With r²SCAN-D4//ωB97X-D3(BJ), we obtain for the gas-phase reaction HfCpCl3 + SiH3OH → Hf(OSiH3)Cl3 + CpH (second reactant: a molecular model of a lone silanol, in its smallest model; surface modeled: silica) (remark: not checked against measurements) an enthalpy change from reactants to products at 298 K of -1.9 kJ mol⁻¹. Calculations on the gas-phase reaction Ge(vinyl)4 → GeH(vinyl)3 + C2H2 with PBE0-D3(BJ) (remark: not checked against measurements) yield a reaction enthalpy change, ΔH_rxn (298 K) of 185.7 kJ mol⁻¹ and a reaction entropy at a temperature of 298 K and a pressure of 1 bar of 137 J/(mol K). Calculations on the gas-phase reaction AlH2(CH3O) → AlH2 + CH3O with r²SCAN+rVV10//PBE0-D3(BJ) (remark: not checked against measurements) yield a molar enthalpy of reaction at 298 K of 455.5 kJ mol⁻¹. With rev-vdW-DF2//PBE0-D3(BJ), we obtain for the gas-phase reaction Al(N(CH3)2)2(hfac) → Al(CH3NCH2)(hfac) + HN(CH3)2 (hfac: hexafluoroacetylacetonate) (remark: not checked against measurements) a molar enthalpy of reaction at 298 K of 274.0 kJ mol⁻¹. Calculations on the gas-phase reaction Ni(CH2CHCH2)2 → NiH(CH2CHCH2) + CH2CCH2 with RPBE//PBE0-D3(BJ) (remark: not checked against measurements) yield a molar enthalpy of reaction at 298 K of 258.1 kJ mol⁻¹. With r²SCAN+rVV10//PBE0-D3(BJ), we obtain for the gas-phase reaction Al(iPr-amd)(C2H5)2 → Al(C2H5)2 + iPr-amd (iPr-amd: N,N'-diisopropylacetamidinate) (remark: not checked against measurements) a molar enthalpy of reaction at 298 K of 489.3 kJ mol⁻¹. With PBE0-D3(BJ), we obtain for the gas-phase reaction BH2(NEtMe) → BH2(NHMe) + C2H4 (remark: not checked against measurements) a reaction enthalpy change, ΔH_rxn (298 K) of 93.9 kJ mol⁻¹ and a reaction entropy at a temperature of 298 K and a pressure of 1 bar of 156 J/(mol K). With r²SCAN-D4//PBE0-D3(BJ), we obtain for the gas-phase reaction Ga(OiPr) → Ga(OH) + propene (remark: not checked against measurements) a reaction enthalpy change, ΔH_rxn (298 K) of 63.6 kJ mol⁻¹. Calculations on the gas-phase reaction BMe2(NEt2) → BMe2(NHEt) + C2H4 with PBE0-D3(BJ) (remark: not checked against measurements) yield a reaction enthalpy change, ΔH_rxn (298 K) of 84.3 kJ mol⁻¹ and a reaction entropy at a temperature of 298 K and a pressure of 1 bar of 173 J/(mol K). Calculations on HfF4 + SiH2Cl2 → HfHF3 + SiHCl2F (gas-phase ligand exchange) with PBE0-D3(BJ)//ωB97X-D3(BJ) (remark: not checked against measurements) yield an enthalpy change from reactants to products at 298 K of 73.5 kJ mol⁻¹. With ωB97M-V//PBE0-D3(BJ), we obtain for the gas-phase reaction PH2Et → PH3 + C2H4 (remark: not checked against measurements) a reaction enthalpy change, ΔH_rxn (298 K) of 101.3 kJ mol⁻¹, a ΔG (298 K, 1 bar) of 59 kJ mol⁻¹, a ΔG (500 K, 1 bar) of 31 kJ mol⁻¹ and a ΔG (700 K, 1 bar) of 3 kJ mol⁻¹. Calculations on the gas-phase reaction AlH2I → AlHI + H with RPBE//PBE0-D3(BJ) (remark: not checked against measurements) yield a molar enthalpy of reaction at 298 K of 312.7 kJ mol⁻¹. Calculations on the gas-phase reaction SiH3(OMe) → SiH4 + HCHO with ωB97M(2)//PBE0-D3(BJ) (remark: not checked against measurements) yield a reaction enthalpy change, ΔH_rxn (298 K) of 166.9 kJ mol⁻¹. With CCSD(T)//PBE0-D3(BJ), we obtain for the gas-phase reaction InMe2(dmp) + NH3 → InMe(NH2)(dmp) + CH4 (dmp: 3-dimethylaminopropyl) (remark: not checked against measurements) a reaction enthalpy change, ΔH_rxn (298 K) of -41.0 kJ mol⁻¹. With r²SCAN+rVV10//PBE0-D3(BJ), we obtain for the gas-phase reaction W((CH3)3CN)2(N(CH3)2)2 → W((CH3)3CN)(N(CH3)2)2 + (CH3)3CN (remark: not checked against measurements; a species has a lower, rearranged form) a molar enthalpy of reaction at 298 K of 513.5 kJ mol⁻¹. Calculations on the gas-phase reaction In(OtBu) → In(OH) + Me2C=CH2 with PBE0-D3(BJ) (remark: not checked against measurements) yield a reaction enthalpy change, ΔH_rxn (298 K) of 65.5 kJ mol⁻¹ and a reaction entropy at a temperature of 298 K and a pressure of 1 bar of 164 J/(mol K). Calculations on the gas-phase reaction MoOCl4 + B(OH)(OSiH3)2 → MoO(OB(OSiH3)2)Cl3 + HCl (second reactant: a molecular model of boron's hydroxyl; surface modeled: silica) with PW6B95-D3(BJ)//ωB97X-D3(BJ) (remark: not checked against measurements) yield an enthalpy change from reactants to products at 298 K of -7.3 kJ mol⁻¹. With CCSD(T)//PBE0-D3(BJ), we obtain for the gas-phase reaction AlMe2(OiPr) + NH3 → AlMe(NH2)(OiPr) + CH4 (remark: not checked against measurements) a reaction enthalpy change, ΔH_rxn (298 K) of -94.8 kJ mol⁻¹. Calculations on the gas-phase reaction Rh(hfac)3 + NH3 → Rh(NH2)(hfac)2 + Hhfac (hfac: hexafluoroacetylacetonato) with PBE0-D3(BJ) (remark: not checked against measurements) yield a reaction enthalpy change, ΔH_rxn (298 K) of 145.4 kJ mol⁻¹ and a reaction entropy at a temperature of 298 K and a pressure of 1 bar of 77 J/(mol K). With PBE0-D3(BJ)//ωB97X-D3(BJ), we obtain for the gas-phase reaction HN(CH3)2 + Si(CH3)(OSiH3)3 → CH4 + Si(OSiH3)3(N(CH3)2) (second reactant: a molecular model of a methyl; surface modeled: a low-k organosilicate) (remark: not checked against measurements) an enthalpy change from reactants to products at 298 K of -63.1 kJ mol⁻¹. With CCSD(T)//ωB97X-D3(BJ), we obtain for the gas-phase reaction NH3 + Si(OH)3(Si(OH)3) → SiH(OH)3 + Si(OH)3(NH2) (second reactant: a molecular model of an oxygen vacancy, which is an Si-Si bond; surface modeled: silica) (remark: not checked against measurements) an enthalpy change from reactants to products at 298 K of -94.5 kJ mol⁻¹. With PW6B95-D3(BJ)//ωB97X-D3(BJ), we obtain for the gas-phase protolysis Ir(MeCp)(chd) + HCl → Ir(chd)Cl + MeCpH (MeCpH: 1-methylcyclopentadiene, chd: 1,3-cyclohexadiene) (remark: the same calculation in ωB97M-V missed its lab check on transition metals' reaction enthalpies) an enthalpy change from reactants to products at 298 K of 101.7 kJ mol⁻¹. Calculations on gas-phase abstraction from AlH(CH3)2 by NH2 to form Al(CH3)2 and NH3 with ωB97M-V//ωB97X-D3(BJ) yield an enthalpy change from reactants to products at 298 K of -83.6 kJ mol⁻¹, a ΔG_rxn (100 °C, 1 bar) of -80.6 kJ mol⁻¹, a ΔG_rxn (200 °C, 1 bar) of -79.6 kJ mol⁻¹, a ΔG_rxn (300 °C, 1 bar) of -78.6 kJ mol⁻¹ and a ΔG_rxn (400 °C, 1 bar) of -77.4 kJ mol⁻¹. With ωB97M(2)//PBE0-D3(BJ), we obtain for the gas-phase reaction Y(NEtMe)3 → Y(NHMe)(NEtMe)2 + C2H4 (remark: not checked against measurements) a reaction enthalpy change, ΔH_rxn (298 K) of 84.9 kJ mol⁻¹.